Calculated properties

β-Si3N4(0001) with 6.0 × 10¹⁴ NH2/cm² and 6.0 × 10¹⁴ NH/cm², etch step (*N)ZrF3 + H2O(g) → *NH + ZrF3(OH)(g) (H2O breaking the last Zr-N back bond; once the site has reacted with 2 HF; Zr in place of the reacting Si atom; the site also has a dative bond to *NH2), 1.50 nm² cell by transition-state theory on rev-vdW-DF2//r²SCAN+rVV10 (remark: r2SCAN+rVV10 missed its lab check on barriers; the products lie above the transition state) → log10(r/s⁻¹) for barrier crossing per vacant site from the gas at 1 Torr and 25 °C 0.0, log10(r/s⁻¹) for barrier crossing per vacant site from the gas at 1 Torr and 250 °C 0.5, log10(r/s⁻¹) for barrier crossing per vacant site from the gas at 1 Torr and 600 °C 0.8, log₁₀[k(25 °C)/s⁻¹] for reaction from the adsorbed complex 4.3, log₁₀[k(250 °C)/s⁻¹] for reaction from the adsorbed complex 7.8, log₁₀[k(600 °C)/s⁻¹] for reaction from the adsorbed complex 9.6
Cl-Si(111) surface, reaction GeCl2(g) + Cl* → GeCl3* (insertion in a surface bond) at a surface Si atom, 1.15 nm² cell by transition-state theory on r²SCAN+rVV10 (remark: not checked against measurements) → log10(r/s⁻¹) per free site from the gas at 1 Torr and 400 °C -8.5, log10(r/s⁻¹) per free site from the gas at 1 Torr and 600 °C -6.3, log10(r/s⁻¹) per free site from the gas at 1 Torr and 800 °C -4.9, log10(r/s⁻¹) per free site from the gas at 1 Torr and 1000 °C -3.9, log10(kf/s⁻¹) at 400 °C starting from the adsorbed pre-reaction complex 0.3, log10(kf/s⁻¹) at 600 °C starting from the adsorbed pre-reaction complex 2.8
α-cristobalite SiO2(101) with 4.9 single silanols per nm², etch step (*O)3Si(NH2) + HCl(g) → (*O)2SiCl(NH2) + *OH (HCl breaking the Si-O back bond), 1.63 nm² cell by transition-state theory on HSE06-D3(BJ)//r²SCAN+rVV10 with a ωB97M-V cluster correction (remark: r2SCAN+rVV10 missed its lab check on barriers) → log10(r/s⁻¹) for barrier crossing per vacant site from the gas at 1 Torr and 25 °C -19.2, log10(r/s⁻¹) for barrier crossing per vacant site from the gas at 1 Torr and 250 °C -10.1, log10(r/s⁻¹) for barrier crossing per vacant site from the gas at 1 Torr and 600 °C -5.2, log₁₀[k(25 °C)/s⁻¹] for reaction from the adsorbed complex -15.7, log₁₀[k(250 °C)/s⁻¹] for reaction from the adsorbed complex -4.1, log₁₀[k(600 °C)/s⁻¹] for reaction from the adsorbed complex 2.0
otherwise H-covered 4H-SiC(000-1) with bilayer steps, reaction H(g) + Cl* → HCl(g) (abstraction by a radical) at a surface Si atom at a step's edge, a neighbouring Si bears H, 2.62 nm² cell by transition-state theory on rev-vdW-DF2//r²SCAN+rVV10 (remark: r2SCAN+rVV10 missed its lab check on barriers) → log10(rate/s⁻¹) per free site from the gas at 1 Torr, 1100 °C 4.6, log10(rate/s⁻¹) per free site from the gas at 1 Torr, 1350 °C 4.8, log10(rate/s⁻¹) per free site from the gas at 1 Torr, 1600 °C 4.9
Re(0001) at zero adsorbate coverage, etch step HF(g) → F (on 3 Re) + H (on 3 Re) (HF breaking its H-F bond), 1.05 nm² cell by transition-state theory on r²SCAN+rVV10 (remark: not checked against measurements) → log10(rate/s⁻¹) per free site, from the gas at 1 Torr and 250 °C 4.9, log10(rate/s⁻¹) per free site, from the gas at 1 Torr and 600 °C 4.3, log10 of the rate coefficient in s⁻¹ for crossing the activation barrier from the adsorbed state, 25 °C 10.0, log10 of the rate coefficient in s⁻¹ for crossing the activation barrier from the adsorbed state, 250 °C 10.9, log10 of the rate coefficient in s⁻¹ for crossing the activation barrier from the adsorbed state, 600 °C 11.3
Ge(100)-2×1 with both atoms of every dimer capped by a single H, reaction Ge-H* + SiCl4 → Ge-SiCl3* + HCl (ligand exchange on a hydrogen-ended surface), 1.28 nm² cell by transition-state theory on ωB97M-V//r²SCAN+rVV10 with a CCSD(T) cluster correction (remark: not checked against measurements) → log10(rate/s⁻¹) per free site from the gas at 1 Torr, 100 °C -20.7, log10(rate/s⁻¹) per free site from the gas at 1 Torr, 200 °C -15.8, log10(rate/s⁻¹) per free site from the gas at 1 Torr, 300 °C -12.6, log10(rate/s⁻¹) per free site from the gas at 1 Torr, 400 °C -10.3, lg(k/s⁻¹), adsorbed state → TS, at 100 °C -14.8, lg(k/s⁻¹), adsorbed state → TS, at 200 °C -8.9
AlN (10-10) surface, NH2:Al = 1:1 and H:N = 1:1 in the top layer, NH2 on Al and H on N, reaction N-AlCl2* + NH3 → N-AlCl(NH2)* + HCl (co-reactant's ligand exchange; following N-H* + AlCl3 → N-AlCl2* + HCl; the grafted Al is bonded to one N and two NH2 of the surface), 0.93 nm² cell by transition-state theory on HSE06-D3(BJ)//r²SCAN+rVV10 (remark: r2SCAN+rVV10 missed its lab check on barriers; a higher saddle may lie on the way; the products lie above the transition state) → log10(rate/s⁻¹) per free site from the gas at 1 Torr, 100 °C -4.9, log10(rate/s⁻¹) per free site from the gas at 1 Torr, 200 °C -3.5, log10(rate/s⁻¹) per free site from the gas at 1 Torr, 300 °C -2.6, log10(rate/s⁻¹) per free site from the gas at 1 Torr, 400 °C -1.9, lg(k/s⁻¹), adsorbed state → TS, at 100 °C -0.6, lg(k/s⁻¹), adsorbed state → TS, at 200 °C 2.0
pristine monoclinic WO3(001), etch step COF2(g) → COF (on 1 O) + F (on 1 W) (COF2 breaking its C-F bond), 1.08 nm² cell by transition-state theory on HSE06-D3(BJ)//r²SCAN+rVV10 (remark: not checked against measurements; a higher saddle may lie on the way) → log10(rate/s⁻¹) per free site, from the gas at 1 Torr and 25 °C -16.6, log10(rate/s⁻¹) per free site, from the gas at 1 Torr and 250 °C -9.3, log10(rate/s⁻¹) per free site, from the gas at 1 Torr and 600 °C -5.2, log10 of the rate coefficient in s⁻¹ for crossing the activation barrier from the adsorbed state, 25 °C -14.7, log10 of the rate coefficient in s⁻¹ for crossing the activation barrier from the adsorbed state, 250 °C -3.3, log10 of the rate coefficient in s⁻¹ for crossing the activation barrier from the adsorbed state, 600 °C 2.8
H/Si(001)-(2×1), reaction SiCl2(g) + H* → SiHCl2* (insertion in a surface bond) at a surface Ge atom next to Si, 2.36 nm² cell by transition-state theory on r²SCAN+rVV10 (remark: not checked against measurements) → log10(rate/s⁻¹) per free site from the gas at 1 Torr, 400 °C 1.1, log10(rate/s⁻¹) per free site from the gas at 1 Torr, 600 °C 1.3, log10(rate/s⁻¹) per free site from the gas at 1 Torr, 800 °C 1.5, log10(rate/s⁻¹) per free site from the gas at 1 Torr, 1000 °C 1.6, lg(k/s⁻¹), adsorbed state → TS, at 400 °C 8.1, lg(k/s⁻¹), adsorbed state → TS, at 600 °C 9.2
monolayer MoS2, with one top S in 16 missing, etch step CCl4(g) → CCl3 (near the surface, with no covalent bond to it) + Cl (on 3 Mo) (CCl4 breaking its C-Cl bond), 1.40 nm² cell by transition-state theory on HSE06-D3(BJ)//r²SCAN+rVV10 (remark: not checked against measurements; the path was followed in a higher electronic state) → log10(rate/s⁻¹) per free site, from the gas at 1 Torr and 25 °C 2.5, log10(rate/s⁻¹) per free site, from the gas at 1 Torr and 250 °C 2.2, log10(rate/s⁻¹) per free site, from the gas at 1 Torr and 600 °C 2.2, log10 of the rate coefficient in s⁻¹ for crossing the activation barrier from the adsorbed state, 25 °C 4.3, log10 of the rate coefficient in s⁻¹ for crossing the activation barrier from the adsorbed state, 250 °C 7.7, log10 of the rate coefficient in s⁻¹ for crossing the activation barrier from the adsorbed state, 600 °C 9.5
InF3(01-12), ligand transfer F* + GeCl4 → Cl* + GeFCl3, which hands Cl to a top In atom (originally bonded to 6 F), 1.17 nm² cell by transition-state theory on RPBE//r²SCAN+rVV10 (remark: r2SCAN+rVV10 missed its lab check on barriers; this method's largest rise lies between other states) → log10(rate/s⁻¹) per free site, from the gas at 1 Torr and 150 °C -8.0, log10(rate/s⁻¹) per free site, from the gas at 1 Torr and 250 °C -6.3, log10(rate/s⁻¹) per free site, from the gas at 1 Torr and 350 °C -5.1
pristine monoclinic HfO2(-111), etch step CHF3(g) → CF2 (near the surface, with no covalent bond to it) + F (on 1 Hf) + H (on 1 O) (CHF3 breaking its C-F bond), 1.31 nm² cell by transition-state theory on RPBE//r²SCAN+rVV10 (remark: not checked against measurements; a lower path may exist) → log10(rate/s⁻¹) per free site, from the gas at 1 Torr and 25 °C -14.2, log10(rate/s⁻¹) per free site, from the gas at 1 Torr and 250 °C -7.2, log10(rate/s⁻¹) per free site, from the gas at 1 Torr and 600 °C -3.3